formula & space group & functional & remark & result \\
\hline
CuFeO(OH)$_2$F & P1 & r2SCAN+U+rVV10 & the magnetic order is undecided & magnetization M 0.00 Bohr magnetons per atom \\
Ni$_2$Zr(CN$_2$)N$_2$ & R$\bar{3}$m & r2SCAN+rVV10 & - & site magnetic moment (max.) 1.39 μB; spontaneous magnetization 0.00 T; energy of the lowest non-ferromagnetic order relative to the ferromagnetic state -49 meV per magnetic atom \\